Computed values

According to r2SCAN+rVV10, a Bi atom occupying a Te lattice site (site 1 of 2) in Zn$_{5}$CdS$_{4}$Te$_{2}$ [P3m1] (on 1 of 8 sublattice sites) (remark: doubtful: the moment doesn't fit the electron count, so bands are partly filled on this k-mesh) has a net spin magnetic moment per cell of 0.556 Bohr magnetons and a highest spin moment of any atom of 0.128 Bohr magnetons.
At the vdW-DF-C09 level, a neutral vacancy on the P sublattice (site 2 of 4) in GaInPAs [R3m] (48-atom supercell) (remark: doubtful: the moment doesn't fit the electron count, so bands are partly filled on this k-mesh) shows a net spin magnetic moment per cell of 0.791 Bohr magnetons and a highest spin moment of any atom of 0.167 Bohr magnetons.
According to optB88-vdW, Bi substituting for Sn in NbV2Sn2S10 [P-3m1] (1 in 6) (remark: doubtful) has a net spin magnetic moment per cell of 6.306 Bohr magnetons.
According to r²SCAN, a Ti atom occupying a Sc lattice site in CoAg$_{2}$ScF$_{7}$ [Imma] (on 1 of 4 sublattice sites) (remark: not the ground state) has a net spin magnetic moment per cell of 12.99 Bohr magnetons and a highest spin moment of any atom of 2.686 Bohr magnetons.
According to GGA-PBEsol, a neutral Ga-on-Sn antisite in Fe3GaSn2 [P6/mmm] (36-atom cell) (remark: doubtful) has a net spin magnetic moment per cell of 0.002 Bohr magnetons and a highest spin moment of any atom of 1.972 Bohr magnetons.
At the LDA level, a Te atom occupying an I lattice site (4-fold site) in MnRbI$_{3}$ [P-1] (on 1 of 18 sublattice sites) shows a net spin magnetic moment per cell of 1 Bohr magnetons and a highest spin moment of any atom of 4.464 Bohr magnetons.
At the r²SCAN level, a P atom occupying a Se lattice site (next to 3 Cd and 1 Mg) in Cd$_{5}$MgS$_{2}$Se$_{4}$ [R3] (on 1 of 8 sublattice sites) shows a net spin magnetic moment per cell of 1 Bohr magnetons and a highest spin moment of any atom of 0.411 Bohr magnetons.
At the r2SCAN+rVV10 level, a Sr atom occupying a Na lattice site in CoNaCs$_{2}$F$_{6}$ [R-3m] (on 1 of 4 sublattice sites) shows a net spin magnetic moment per cell of 15 Bohr magnetons and a highest spin moment of any atom of 3.188 Bohr magnetons.